DFT results

- trigonal CaO₃Zn₂ in P3m1, at 6 GPa: DFT (LDA) effective mass of electrons 0.24 mₑ
- orthorhombic GaHg₂RbTe₄ in I222, on the lattice of RbHg2InTe4: DFT-HSE06 effective mass of electrons 0.24 mₑ
- Cs3ScF6 in Fm-3m, on the lattice of Cs3TbF6: mTASK (remark: doubtful) effective mass of electrons 7.83 mₑ
- monoclinic Hf₂N₂O in C2/m, +1% biaxial strain in the (001) plane: DFT-PBEsol effective mass of electrons 1.15 mₑ